First-principles data

diffusion of the interstitial H along the Σ3 (112)[1-10] symmetric tilt grain boundary in fluorite CoSi2 by RPBE (remark: not checked against measurements) -> E_seg relative to the same defect in bulk CoSi2 (negative = bound) -0.43 eV